amorphous WO3 slab with a surface OH density of 4.1 per nm², modeling the native oxide on tungsten, reaction O-H* + Ru(EtCp)2 → O-Ru(EtCp)* + EtCpH (Ru(EtCp)2 = bis(ethylcyclopentadienyl)ruthenium) at a full inhibitor layer of trimethoxy(propyl)silane (bound by Si(nPr)(OMe)3 + H* → SiC5H13O2* + CH4O; 2.0 per nm²), 1.46 nm² slab cell, gas phase at 10 Pa / transition-state theory on r2SCAN+rVV10 (remark: not checked against measurements; a surface atom is drawn up, over an unknown barrier; no saddle was found; one patch of a glass that a learned potential made; the products lie above the transition state; with estimated vibrations) / log10 of the reaction probability per surface collision at 250 °C -30.3
gas-phase reaction Hf(CH3O)(MeCp)2(CH3) + cyclo[NHSiH2NHSiH2] → Hf(cyclo[NSiH2NHSiH2])(CH3O)(MeCp)(CH3) + MeCpH, second reactant: a molecular model of a silazane ring of two Si; surface modeled: silicon nitride; MeCpH: 1-methylcyclopentadiene / transition-state theory with Eckart tunneling on ωB97M-V//ωB97X-D3(BJ) (remark: not checked against measurements; a structure keeps a stray imaginary mode) / log10 of the reaction efficiency k/k_coll at 100 °C in the high-pressure limit -21.2 / log10 of the reaction efficiency k/k_coll at 200 °C in the high-pressure limit -18.2 / log10 of the reaction efficiency k/k_coll at 300 °C in the high-pressure limit -16.1 / log10 of the reaction efficiency k/k_coll at 400 °C in the high-pressure limit -14.6
gas-phase reaction Hf(CH3O)(MeCp)2(CH3) + HOSiH2OSiH2OH → Hf(OSiH2OSiH2OH)(CH3O)(MeCp)2 + CH4, second reactant: a molecular model of a pair of neighbouring silanols; surface modeled: silica / transition-state theory with Eckart tunneling on ωB97M-V//ωB97X-D3(BJ) (remark: not checked against measurements; a proton relay through the neighboring OH wasn't searched, and can be far lower) / log10 of the reaction efficiency k/k_coll at 100 °C in the high-pressure limit -9.8 / log10 of the reaction efficiency k/k_coll at 200 °C in the high-pressure limit -9.7 / log10 of the reaction efficiency k/k_coll at 300 °C in the high-pressure limit -9.5 / log10 of the reaction efficiency k/k_coll at 400 °C in the high-pressure limit -9.4
bare W(110), reaction Mo(PhEt)2 → C16H19Mo* + H* (by C-H scission; Mo(PhEt)2 = bis(ethylbenzene)molybdenum) at a full inhibitor layer of (dimethylamino)trimethylsilane (bound by SiMe3(NMe2) → SiC5H14N* + ½ H2; 2.0 per nm²), 1.48 nm² cell, gas at 10 Pa / transition-state theory on rev-vdW-DF2//r2SCAN+rVV10 (remark: not checked against measurements; a structure isn't fully relaxed; an unconfirmed saddle; other bonds change too; the inhibitors move aside, over an unknown barrier; with estimated vibrations) / log10 of the reaction probability per surface collision at 250 °C -13.9
gas-phase reaction Al(CH3)3 + Si(OH)(CH3)(OSiH3)2 → Al(OSi(CH3)(OSiH3)2)(CH3)2 + CH4, second reactant: a molecular model of a silanol beside a methyl; surface modeled: a low-k organosilicate / transition-state theory with Eckart tunneling on ωB97M-V//ωB97X-D3(BJ) (remark: not checked against measurements; overstated, as the saddle lies below the reactants) / log10 of the reaction efficiency k/k_coll at 100 °C in the high-pressure limit -3.2 / log10 of the reaction efficiency k/k_coll at 200 °C in the high-pressure limit -4.0 / log10 of the reaction efficiency k/k_coll at 300 °C in the high-pressure limit -4.5 / log10 of the reaction efficiency k/k_coll at 400 °C in the high-pressure limit -4.8
gas-phase ligand-exchange reaction SiH(CH3)3 + Al(CH3)3 → Si(CH3)4 + AlH(CH3)2 / transition-state theory with Eckart tunneling on ωB97M-V//ωB97X-D3(BJ) (remark: not checked against measurements) / log10 of the reaction efficiency k/k_coll at 100 °C in the high-pressure limit -19.3 / log10 of the reaction efficiency k/k_coll at 200 °C in the high-pressure limit -16.5 / log10 of the reaction efficiency k/k_coll at 300 °C in the high-pressure limit -14.7 / log10 of the reaction efficiency k/k_coll at 400 °C in the high-pressure limit -13.3
gas-phase ligand-exchange reaction MoO2I2 + SiH(CH3)3 → MoH(O)2I + SiI(CH3)3 / transition-state theory with Eckart tunneling on ωB97M-V//ωB97X-D3(BJ) (remark: not checked against measurements) / log10 of the reaction efficiency k/k_coll at 100 °C in the high-pressure limit -17.0 / log10 of the reaction efficiency k/k_coll at 200 °C in the high-pressure limit -14.6 / log10 of the reaction efficiency k/k_coll at 300 °C in the high-pressure limit -13.1 / log10 of the reaction efficiency k/k_coll at 400 °C in the high-pressure limit -12.0
PtCl2(CO)2 + CH3 → PtCl(CO)2 + CH3Cl (abstraction, gas phase) / transition-state theory with Eckart tunneling on ωB97M-V//ωB97X-D3(BJ) (remark: not checked against measurements; strong spin-orbit coupling is left out) / log10 of the reaction efficiency k/k_coll at 100 °C in the high-pressure limit -10.1 / log10 of the reaction efficiency k/k_coll at 200 °C in the high-pressure limit -8.6 / log10 of the reaction efficiency k/k_coll at 300 °C in the high-pressure limit -7.6 / log10 of the reaction efficiency k/k_coll at 400 °C in the high-pressure limit -6.9
amorphous SiO2 with 4.1 OH per nm², reaction O-H* + Mo(NMe2)4 → O-Mo(NMe2)3* + HNMe2 (Mo(NMe2)4 = tetrakis(dimethylamido)molybdenum), 1.45 nm² cell, gas at 10 Pa / transition-state theory on HSE06-D3(BJ)//r2SCAN+rVV10 (remark: r2SCAN+rVV10 missed its lab check on sticking probabilities; an upper limit; no saddle was found; one patch of a glass that a learned potential made; the slab has a lower form) / log10 of the reaction probability per surface collision at 250 °C 0.0
bare TiN(100) surface, reaction [C4H10O3P]* + Ru(chd)(CO)3 → [C4H10O3P]Ru(chd)(CO)2* + CO (Ru(chd)(CO)3 = tricarbonyl(1,3-cyclohexadiene)ruthenium) at a full inhibitor layer of butylphosphonic acid (bound by BuPO3H2 → PC4H10O3* + ½ H2; 5.6 per nm²), 1.78 nm² slab cell, gas phase at 10 Pa / transition-state theory on r2SCAN+rVV10 (remark: not checked against measurements; from a constrained structure, not a true saddle; with estimated vibrations) / log10 of the reaction probability per surface collision at 250 °C -81.2
gas-phase ligand-exchange reaction AlF3 + Si2H6 → AlHF2 + SiH3SiH2F / transition-state theory with Eckart tunneling on ωB97M-V//ωB97X-D3(BJ) (remark: not checked against measurements) / log10 of the reaction efficiency k/k_coll at 100 °C in the high-pressure limit -8.9 / log10 of the reaction efficiency k/k_coll at 200 °C in the high-pressure limit -8.0 / log10 of the reaction efficiency k/k_coll at 300 °C in the high-pressure limit -7.4 / log10 of the reaction efficiency k/k_coll at 400 °C in the high-pressure limit -6.9
model ruthenium native oxide, disordered RuO2 on Ru(0001), OH density 3.8 per nm², reaction OH* + AcOH → OAc* + H2O (AcOH = acetic acid), 1.57 nm² slab cell, gas phase at 10 Pa / transition-state theory on optB88-vdW//r2SCAN+rVV10 (remark: r2SCAN+rVV10 missed its lab check on sticking probabilities; an upper limit; its electronic state is in doubt; no saddle was found; one patch of a glass that a learned potential made; the path is probably at a poor site) / log10 of the reaction probability per surface collision at 250 °C 0.0
gas-phase protolysis Pt(MeCp)(CH3)3 + H2O2 → Pt(MeCp)(CH3)2(OOH) + CH4 / transition-state theory with Eckart tunneling on ωB97M-V//ωB97X-D3(BJ) (remark: this method missed its lab check on rates) / log10 of the reaction efficiency k/k_coll at 100 °C in the high-pressure limit -28.6 / log10 of the reaction efficiency k/k_coll at 200 °C in the high-pressure limit -23.9 / log10 of the reaction efficiency k/k_coll at 300 °C in the high-pressure limit -20.7 / log10 of the reaction efficiency k/k_coll at 400 °C in the high-pressure limit -18.4
gas-phase reaction HfCl4 + cyclo[OSiH2OSiH2] → Hf(OSiH2OSiH2Cl)Cl3, second reactant: a molecular model of a siloxane ring of two Si; surface modeled: silica / transition-state theory with Eckart tunneling on ωB97M-V//ωB97X-D3(BJ) (remark: not checked against measurements; overstated, as the saddle lies below the reactants) / log10 of the reaction efficiency k/k_coll at 100 °C in the high-pressure limit 0.0 / log10 of the reaction efficiency k/k_coll at 200 °C in the high-pressure limit -0.1 / log10 of the reaction efficiency k/k_coll at 300 °C in the high-pressure limit -0.5 / log10 of the reaction efficiency k/k_coll at 400 °C in the high-pressure limit -1.0
gas-phase ligand-exchange reaction RuF5 + Si2H6 → RuHF4 + SiH3SiH2F / transition-state theory with Eckart tunneling on ωB97M-V//ωB97X-D3(BJ) (remark: not checked against measurements; in ωB97M-V at 300 °C it's limited by collisions, so only an upper bound; overstated, as the saddle lies below the reactants) / log10 of the reaction efficiency k/k_coll at 100 °C in the high-pressure limit 0.0 / log10 of the reaction efficiency k/k_coll at 200 °C in the high-pressure limit 0.0 / log10 of the reaction efficiency k/k_coll at 300 °C in the high-pressure limit -0.2 / log10 of the reaction efficiency k/k_coll at 400 °C in the high-pressure limit -0.6
amorphous TiO2 with 4.1 OH/nm², reaction O-H* + Ti(NMe2)4 → O-Ti(NMe2)3* + HNMe2 (Ti(NMe2)4 = tetrakis(dimethylamido)titanium), 1.46 nm² slab cell, gas phase at 10 Pa / transition-state theory on r2SCAN+rVV10 (remark: this method missed its lab check on sticking probabilities; an upper limit; no saddle was found; one patch of a glass that a learned potential made) / log10 of the reaction probability per surface collision at 250 °C 0.0
gas-phase reaction Al(CH3)3 + HOSiH2OSiH2OH → Al(OSiH2OSiH2OH)(CH3)2 + CH4, second reactant: a molecular model of a pair of neighbouring silanols; surface modeled: silica / transition-state theory with Eckart tunneling on ωB97M-V//ωB97X-D3(BJ) (remark: not checked against measurements; a proton relay through the neighboring OH wasn't searched, and can be far lower; overstated, as the saddle lies below the reactants) / log10 of the reaction efficiency k/k_coll at 100 °C in the high-pressure limit -3.1 / log10 of the reaction efficiency k/k_coll at 200 °C in the high-pressure limit -3.8 / log10 of the reaction efficiency k/k_coll at 300 °C in the high-pressure limit -4.2 / log10 of the reaction efficiency k/k_coll at 400 °C in the high-pressure limit -4.5
gas-phase protolysis Rh(cod)Cp + CH3OH → Rh(CH3O)(cod) + CpH, cod: 1,5-cyclooctadiene / transition-state theory with Eckart tunneling on ωB97M-V//ωB97X-D3(BJ) (remark: this method missed its lab check on rates) / log10 of the reaction efficiency k/k_coll at 100 °C in the high-pressure limit -22.5 / log10 of the reaction efficiency k/k_coll at 200 °C in the high-pressure limit -18.7 / log10 of the reaction efficiency k/k_coll at 300 °C in the high-pressure limit -16.4 / log10 of the reaction efficiency k/k_coll at 400 °C in the high-pressure limit -14.8
Ru(0001) surface covered by a quarter monolayer of oxygen on hcp sites in a (2×2) pattern, reaction MoO2Cl2 → MoO2Cl* + Cl*, 1.01 nm² slab cell, gas phase at 10 Pa / transition-state theory on rev-vdW-DF2//r2SCAN+rVV10 (remark: this method missed its lab check on sticking probabilities; an upper limit; no saddle was found) / log10 of the reaction probability per surface collision at 250 °C 0.0
clean molybdenum (110) surface, reaction SiH2(NEt2)2 → SiH(NEt2)2* + H* (SiH2(NEt2)2 = bis(diethylamino)silane), 1.12 nm² slab cell, gas phase at 10 Pa / transition-state theory on r2SCAN+rVV10 (remark: this method missed its lab check on sticking probabilities; an upper limit; no saddle was found) / log10 of the reaction probability per surface collision at 250 °C 0.0
amorphous Si3N4 with 4.3×10¹⁴ cm⁻² NH2 and 4.3×10¹⁴ cm⁻² NH, reaction [C4H10O3Si]H* + HfCl4 → [C4H10O3Si]HfCl3* + HCl at a full inhibitor layer of butyltrihydroxysilane (bound by Si(nBu)(OH)3 + NH2* → SiC4H11O3* + NH3; 3.4 per nm²), less one molecule per cell,, 1.16 nm² slab cell, gas phase at 10 Pa / transition-state theory on optB88-vdW//r2SCAN+rVV10 (remark: not checked against measurements; its edge-sharing tetrahedra may be unusually reactive; no saddle was found; one patch of a glass that a learned potential made; the products lie above the transition state; the reference layer relaxed to a lower form; the slab has a lower form; with estimated vibrations) / log10 of the reaction probability per surface collision at 250 °C 0.0
gas-phase reaction Al(CH3CH(CH3)O)(CH3)2 + HOSiH2OSiH2OH → Al(OSiH2OSiH2OH)(CH3CH(CH3)O)(CH3) + CH4, path: direct proton transfer from the second OH; second reactant: a molecular model of a pair of neighbouring silanols; surface modeled: silica / transition-state theory with Eckart tunneling on ωB97M-V//ωB97X-D3(BJ) (remark: not checked against measurements; overstated, as the saddle lies below the reactants) / log10 of the reaction efficiency k/k_coll at 100 °C in the high-pressure limit -2.0 / log10 of the reaction efficiency k/k_coll at 200 °C in the high-pressure limit -3.3 / log10 of the reaction efficiency k/k_coll at 300 °C in the high-pressure limit -4.2 / log10 of the reaction efficiency k/k_coll at 400 °C in the high-pressure limit -4.8
gas-phase abstraction Cu(iPr-amd) + Cl → Cu(CH3CH(CH3)NC(CH3)NC(CH3)CH3) + HCl, iPr-amd: N,N'-diisopropylacetamidinate / transition-state theory with Eckart tunneling on ωB97M-V//ωB97X-D3(BJ) (remark: not checked against measurements; in ωB97M-V at 300 °C it's limited by collisions, so only an upper bound; overstated, as the saddle lies below the reactants; the pair may be trapped as a complex) / log10 of the reaction efficiency k/k_coll at 100 °C in the high-pressure limit 0.0 / log10 of the reaction efficiency k/k_coll at 200 °C in the high-pressure limit 0.0 / log10 of the reaction efficiency k/k_coll at 300 °C in the high-pressure limit 0.0 / log10 of the reaction efficiency k/k_coll at 400 °C in the high-pressure limit 0.0
the gas-phase silylation SiH(N(CH3)2)3 + SiH4 → CH3N(CH3)Si(N(CH3)2)(SiH3)N(CH3)CH3 + H2 / transition-state theory with Eckart tunneling on ωB97M-V//ωB97X-D3(BJ) (remark: not checked against measurements) / log10 of the reaction efficiency k/k_coll at 100 °C in the high-pressure limit -44.2 / log10 of the reaction efficiency k/k_coll at 200 °C in the high-pressure limit -36.0 / log10 of the reaction efficiency k/k_coll at 300 °C in the high-pressure limit -30.6 / log10 of the reaction efficiency k/k_coll at 400 °C in the high-pressure limit -26.7
gas-phase ligand-exchange reaction MoCl4 + SiH(CH3)3 → MoHCl3 + SiCl(CH3)3 / transition-state theory with Eckart tunneling on ωB97M-V//ωB97X-D3(BJ) (remark: not checked against measurements) / log10 of the reaction efficiency k/k_coll at 100 °C in the high-pressure limit -14.6 / log10 of the reaction efficiency k/k_coll at 200 °C in the high-pressure limit -12.7 / log10 of the reaction efficiency k/k_coll at 300 °C in the high-pressure limit -11.5 / log10 of the reaction efficiency k/k_coll at 400 °C in the high-pressure limit -10.6
OH-covered Cu2O(100) (5.6 bridging OH per nm²), a model for native Cu oxide, reaction C3H9OSi* + H2O → C3H10OSi + OH* at a full inhibitor layer of (dimethylamino)trimethylsilane (bound by SiMe3(NMe2) + H* → SiC3H9* + C2H7N; 2.8 per nm²), 1.43 nm² slab cell, gas phase at 10 Pa / transition-state theory on HSE06-D3(BJ)//r2SCAN+rVV10 (remark: r2SCAN+rVV10 missed its lab check on layers' densities and losses; no saddle was found) / log10 of the reaction probability per surface collision at 250 °C -10.9
the gas-phase reaction HfCpCl3 + Si(OCH3)(OSiH3)3 → Hf(CH3O)Cl3 + Si(OSiH3)3(cyclo[CHCHCHCHCH]), second reactant: a molecular model of a methoxy group; surface modeled: silica / transition-state theory with Eckart tunneling on ωB97M-V//ωB97X-D3(BJ) (remark: not checked against measurements; another of the model's groups binds in the highest saddle, which may lie too low) / log10 of the reaction efficiency k/k_coll at 100 °C in the high-pressure limit -30.6 / log10 of the reaction efficiency k/k_coll at 200 °C in the high-pressure limit -26.1 / log10 of the reaction efficiency k/k_coll at 300 °C in the high-pressure limit -23.0 / log10 of the reaction efficiency k/k_coll at 400 °C in the high-pressure limit -20.8
the gas-phase reaction Si(CH3)3(OCH3) + Si(OH)3(Si(OH)3) → Si(CH3)3(Si(OH)3) + Si(OH)3(OCH3), second reactant: a molecular model of an oxygen vacancy, which is an Si-Si bond; surface modeled: silica / transition-state theory with Eckart tunneling on ωB97M-V//ωB97X-D3(BJ) (remark: not checked against measurements) / log10 of the reaction efficiency k/k_coll at 100 °C in the high-pressure limit -26.0 / log10 of the reaction efficiency k/k_coll at 200 °C in the high-pressure limit -22.2 / log10 of the reaction efficiency k/k_coll at 300 °C in the high-pressure limit -19.8 / log10 of the reaction efficiency k/k_coll at 400 °C in the high-pressure limit -18.1
protonolysis reaction SiCl(CH3)3(g) + CH3OH(g) → SiCl(CH3)2(OCH3)(g) + CH4(g) / transition-state theory with Eckart tunneling on ωB97M-V//ωB97X-D3(BJ) (remark: this method missed its lab check on rates) / log10 of the reaction efficiency k/k_coll at 100 °C in the high-pressure limit -26.8 / log10 of the reaction efficiency k/k_coll at 200 °C in the high-pressure limit -22.3 / log10 of the reaction efficiency k/k_coll at 300 °C in the high-pressure limit -19.4 / log10 of the reaction efficiency k/k_coll at 400 °C in the high-pressure limit -17.3
amorphous Ta2O5 with 4.7 OH/nm², reaction O-H* + Ru(EtCp)2 → O-Ru(EtCp)* + EtCpH (Ru(EtCp)2 = bis(ethylcyclopentadienyl)ruthenium) at a full inhibitor layer of bis(dimethylamino)dimethylsilane (bound by SiMe2(NMe2)2 + H* → SiC4H12N* + C2H7N; 3.1 per nm²), less one molecule per cell,, 1.27 nm² slab cell, gas phase at 10 Pa / transition-state theory on HSE06-D3(BJ)//r2SCAN+rVV10 (remark: not checked against measurements; no saddle was found; one patch of a glass that a learned potential made; the products lie above the transition state; the slab has a lower form; with estimated vibrations) / log10 of the reaction probability per surface collision at 250 °C -18.6
gas-phase protolysis Pt(MeCp)(CH3)3 + N2H4 → Pt(NH2NH)(MeCp)(CH3)2 + CH4 / transition-state theory with Eckart tunneling on ωB97M-V//ωB97X-D3(BJ) (remark: this method missed its lab check on rates) / log10 of the reaction efficiency k/k_coll at 100 °C in the high-pressure limit -30.9 / log10 of the reaction efficiency k/k_coll at 200 °C in the high-pressure limit -25.9 / log10 of the reaction efficiency k/k_coll at 300 °C in the high-pressure limit -22.4 / log10 of the reaction efficiency k/k_coll at 400 °C in the high-pressure limit -20.0
wurtzite CoO(0001) with 5.7 bridging OH per nm² (a model of cobalt's native oxide), reaction OH* + AcOH → OAc* + H2O (AcOH = acetic acid), 1.40 nm² cell, gas at 10 Pa / transition-state theory on optB88-vdW//r2SCAN+rVV10 (remark: r2SCAN+rVV10 missed its lab check on sticking probabilities; an upper limit; no saddle was found; this method nearly closes the oxide's gap; with estimated vibrations) / log10 of the reaction probability per surface collision at 250 °C 0.0